Task: estimate the r²SCAN result for Na2LiH3I2ClBr3 in P1.
Answer: mean clamped-ion dielectric constant 2.628 and direction-averaged n(0) 1.621

Task: estimate the HSE06 result for monoclinic ordered Ga₀.₂₅Sc₀.₅Al₀.₂₅N in Cm, no. 8.
Answer: ΔEf -1.3 eV/atom

Q: What does HISS give for cubic MgZrIrCo in F-43m, no. 216?
A: The computed electronic band gap is 0.0 eV.

Q: What does HSE06 give for cubic PtSb₂ (platinum diantimonide) in Fm-3m, no. 225?
A: The computed electronic band gap is 0.0 eV.
Experimentally, PtSb2 (pyrite, Pa-3) has a band gap of 0.11 eV (little temperature dependence up to room temperature).

Task: estimate the PBEsol result for tetragonal PbGeAs₂ in I-42d, no. 122 (in the CdGeAs₂ lattice).
Answer: mean nearest-neighbour distance 2.447 Å and avg. NN distance at the Pb site (4 neighbors) 2.750 Å

Q: What does MS-B86bl give for Sc3RuLiAg in I4/mmm?
A: The N(E) within ~0.4 eV of EF is 0.750 states/eV per atom.

Task: estimate the PBEsol result for BiMoN3 in Pmc21 (remark: doubtful).
Answer: mean clamped-ion dielectric constant 15.84 and direction-averaged n(0) 3.979

Q: What does HSE06 give for monoclinic Mg₂Nb₂O₇ in C2/m, no. 12 (remark: without LO-TO splitting)?
A: The top zone-centre optical mode is 938 cm⁻¹.

Task: estimate the MS-PBEl result for rhombohedral Ni₂SnSb in R-3m, no. 166.
Answer: ΔEf 0.0 eV/atom

Q: What does PET-OMat-S (machine-learned potential) give for monoclinic Sn₂Si₃C₃ in Pm, no. 6?
A: The ΔEf is 0.4 eV/atom.

Q: What does AM05 give for monoclinic MoP₂ (molybdenum diphosphide) in C2/m, no. 12?
A: The N(E) within ~0.2 eV of EF is 0.245 states/eV per atom.

Task: estimate the HSE06 result for Ru2NiAl3 in P-3m1 (remark: without LO-TO splitting).
Answer: top zone-centre optical mode 361 cm⁻¹

Q: What does PET-OMAD-S (machine-learned potential) give for tetragonal HfTiZnIn in P4mm, no. 99?
A: The wavenumber of the lowest-lying optical phonon at the Brillouin zone centre (negative if imaginary) is 95.69 cm⁻¹.

Q: What does AM05+SOC give for cubic PdCu₄Sn in F-43m, no. 216?
A: The N(E) within ~0.2 eV of EF is 0.489 states/eV per atom.

Q: What does PET-OMat-S (machine-learned potential) give for VSb2 in I4/mcm (-3% biaxial strain in the (110) plane, other dimensions held) (remark: without LO-TO splitting)?
A: The top zone-centre optical mode is 283 cm⁻¹.

Q: What does r²SCAN give for wurtzite BP in P63mc (+2% uniaxial strain along [11-20])?
A: The E(ε) − E(0) is 5.770 meV/atom and the σ_uniaxial (tensile > 0) is 7.981 GPa.